Compound  Symmetry  Case  Method  Transverse strain (along [001], at 1% tensile strain) [%]  Transverse strain (along [001], at 2.5% tensile strain) [%]  Transverse strain (along [001], at 5% tensile strain) [%]  Transverse strain (along [001], at 7.5% tensile strain) [%]  Transverse strain (along [001], at 10% tensile strain) [%]  Transverse strain (along [001], at 12.5% tensile strain) [%]
NZr  Fm-3m, no. 225  under [210] uniaxial tensile stress  DFT-r2SCAN  -0.1  -0.4  -0.7  -1.1  -1.5  -1.8